Simulation summary

According to r²SCAN+rVV10, a neutral Bi atom on Si's site in −3.0% biaxially strained Si(001)-2×1 with H termination (A_cell = 2.22 nm²) (remark: a state is metallic, and so sensitive to the k-mesh) has a mean length of the Bi atom's bonds to the host (in the third atomic layer (between the dimer rows)) of 2.62 Å, a mean length of the Bi atom's bonds to the host (in the third atomic layer (under a dimer row)) of 2.61 Å, a mean length of the Bi atom's bonds to the host (in the fourth atomic layer (between the dimer rows)) of 2.62 Å, a mean length of the Bi atom's bonds to the host (in the fourth atomic layer (under a dimer row)) of 2.58 Å, a mean length of the Bi atom's bonds to the host (in the sixth atomic layer) of 2.60 Å and a mean length of the Bi atom's bonds to the host (in the ninth atomic layer) of 2.59 Å. At the r²SCAN+rVV10 level, the reaction Bi (adatom) + As (top layer) → Bi (top layer) + As (adatom) (incorporation of an adatom) on clean GaAs(110) surface (in-plane supercell area 1.35 nm²) shows an avg. Bi-substrate bond distance (adatom) of 3.10 Å and an average bond length between Bi in the topmost layer and the host atoms of 2.73 Å.